We ran PBEsol on CoPt2Cu3 in Cmcm, no. 63 and found that its mean Pt–neighbor distance (12 nearest neighbors) is 2.619 angstrom.

When PdPt3Ag4 in C222 is calculated with r2SCAN, the mean Pt–neighbor distance (12 nearest neighbors) is 2.835 angstrom.

When PdPt5Ag2 in P2/m, no. 10 is calculated with r2SCAN, the mean Pt–neighbor distance (12 nearest neighbors) is 2.802 angstrom and the mean Pd–neighbor distance (12 nearest neighbors) is 2.789 angstrom.

We ran r2SCAN on Mo2Co5Pt in Amm2, no. 38 and found that its mean Pt–neighbor distance (12 nearest neighbors) is 2.599 angstrom.